Simulation summary

compound, method, remark, result
lone Ru atom on free-standing graphene with a V3 trivacancy, r2SCAN+rVV10, this method missed its lab check, "Eb at the lowest-energy site, relative to the free atom (positive = bound) 8.13 eV; ΔETS for atom permeation, referenced to the gas-phase atom -7.89 eV; formation energy at the most stable site, referenced to bulk Ru -1.46 eV; relative energy of the pass-through transition state (zero: Ru atom in its bulk) -1.22 eV; ΔE at the most stable site, relative to an adatom on the defect-free sheet -6.70 eV; energy change from an adatom on the pristine sheet to the transition state for crossing the sheet -6.45 eV"
the gas-phase abstraction NbBr5 + CH3 → NbBr4 + CH3Br, transition-state theory with Eckart tunneling on ωB97M-V//ωB97X-D3(BJ), not checked against measurements, log10 k_HPL at 100 °C (k in cm³/molecule/s) -14.2; log10 k_HPL at 200 °C (k in cm³/molecule/s) -13.8; log10 k_HPL at 300 °C (k in cm³/molecule/s) -13.5; log10 k_HPL at 400 °C (k in cm³/molecule/s) -13.3